Calculated properties

At the r2SCAN meta-GGA level, the Σ3 (110)/(114)[1-10] asymmetric tilt grain boundary in bcc Ta (remark: may depend on the cell's size) shows a closest Ta-Ta approach of 2.70 Å.